CaBi2S4 [I422] / GW (G0W0@HSE06) / calculated electronic band gap: 1.02 eV
monoclinic Fe2Pt5Ni3 [#12], -2% uniaxial strain along [010] / PBEsol+DMFT / calculated electronic band gap: 0.00 eV
tetragonal LiBa4TaNb2O12 [#139], on the lattice of LiSr4TaNb2O12 / HSE06 / calculated electronic band gap: 4.01 eV
cubic MgZrPd2 [#225] / LAK / calculated electronic band gap: 0.00 eV
orthorhombic Rh2Ir3Pt3 [#21] / HISS / calculated electronic band gap: 0.00 eV
NbPtAg3Pd [C2/m] / HSE06 / calculated electronic band gap: 0.00 eV
monoclinic Bi2InSe4Cl [#12] / r2SCAN0 / calculated electronic band gap: 2.46 eV
hexagonal Au2InGa2 [#194], +3% uniaxial strain along [0001], other dimensions held / LAK / calculated electronic band gap: 0.00 eV
rhombohedral Mo15Sn2Se19 [#167], -3% biaxial strain in the (0001) plane / CAM-B3LYP / calculated electronic band gap: 2.42 eV
orthorhombic NbWIrCu [#25] / HSE06 / calculated electronic band gap: 0.00 eV
tetragonal Co5Ga4Al [#123], +1.5% uniaxial strain along [110], other dimensions held / HSE06 / calculated electronic band gap: 0.00 eV
monoclinic C2Cl6Zn [#14], at 2 GPa / HSE06+D3 / calculated electronic band gap: 4.66 eV
Fe2Sb3 [R-3c], -0.75% biaxial strain in the (0001) plane / HSE06 / calculated electronic band gap: 0.00 eV
orthorhombic Hf3ZrO8 [#38] / GW (G0W0@HSE06) / calculated electronic band gap: 6.53 eV
tetragonal Li4MnTe4 [#121] / HSE06 / calculated electronic band gap: 0.00 eV
Y3Pt2Ni3 [P-62m] / HSE06 / calculated electronic band gap: 0.00 eV